Calculated properties

formula, symmetry, method, calculated band gap Eg [eV]
UThNa₂Se₄, P2/m, hybrid DFT (HSE06), 0.00
RuY₂La, Pnma, DFT (r2SCAN), 0.00
Au₂PtSc, I4/mmm, DFT (r2SCAN), 0.00
TcAgNa₂F₈, Cmmm, DFT (r2SCAN), 0.67